CrTiSi$_3$C$_5$ [P3m1], -0.5% equibiaxial strain in (0001)
functional: r2SCANh
calculated bandgap: 0.73 eV

Zn$_3$TeS$_2$ [I2$_1$2$_1$2$_1$], +3% biaxial (001) strain at constant perpendicular cell length
functional: HISS
calculated bandgap: 2.15 eV

Na2RbPS4 [I-42m]
functional: HSE06
calculated bandgap: 3.83 eV

YNiCuZn [R3m]
functional: r2SCAN+rVV10
atomic volume: 16.6 Å³ per atom

KLiMgS$_2$ [I$\bar{4}$m2]
functional: LAK
m$_h$* (harmonic average over directions): 1.241 m0

CsRb$_3$AuBr$_3$ [Amm2]
functional: PBEsol
remark: doubtful
m$_h$* (harmonic average over directions): 2.649 m0

Pt$_4$Si$_5$Ge$_3$ [P$\bar{4}$3m]
functional: PBEsol
bulk modulus: 154 GPa

Ba$_2$LaTaS$_6$ [R$\bar{3}$]
functional: PBEsol
atomic volume: 26.2 Å³ per atom

Hf$_4$Te$_3$Se [I4mm]
functional: rev-vdW-DF2
remark: doubtful: it includes the strain energy of another functional's geometry
mixing energy relative to HfTe and HfSe in the P4/nmm structure: 14.93 meV/atom

ScAu$_2$Si$_2$ [I4/mmm]
functional: HSE06
remark: without LO-TO splitting
highest-frequency Γ mode without LO–TO splitting: 543 cm⁻¹

TaNS [C2/m]
functional: r2SCAN+D3(BJ)-ATM
static dielectric constant κ: 13.6

YAu$_4$ [I4/mmm]
functional: PBEsol
density ρ: 14.79 g cm⁻³
average nearest-neighbour interatomic distance: 2.737 angstrom
unit-cell edge length a: 6.559 angstrom
unit cell dimension c: 4.578 angstrom
mean bond length between the Y site and its 8 nearest neighbours: 3.003 angstrom